Formula, Symmetry, System, Method, Result
GeSb₂Se₄, -, "ultrathin sheet, +2% uniaxial strain in its plane, at right angles to a shortest lattice vector, other dimensions held", rev-vdW-DF2, ⟨dNN⟩ 2.787 Å; thickness t measured between outermost atomic centres 10.43 Å; min. Se–1NN distance 2.640 Å; largest Se–ligand distance in the first coordination shell 3.008 Å
Y₅Ni₂Bi, "I4/mcm, no. 140", "+2.4% biaxial strain in the (001) plane, other dimensions held", DFT (PBEsol), ⟨dNN⟩ 2.934 Å; min. Ni–1NN distance 2.846 Å; largest Ni–ligand distance in the first coordination shell 3.055 Å
VTiCoSi₂, "I4̄m2, no. 119", on the lattice of ZrTiCoSi2, DFT (PBE), ⟨dNN⟩ 2.471 Å; mean distance between the vanadium site and the 16 closest atoms 3.099 Å
manganous bromide, -, ultrathin sheet, DFT (PBE), ⟨dNN⟩ 2.704 Å; thickness t measured between outermost atomic centres 3.020 Å; unit-cell parameter a 3.886 Å; mean distance between the bromine site and the 3 closest atoms 2.704 Å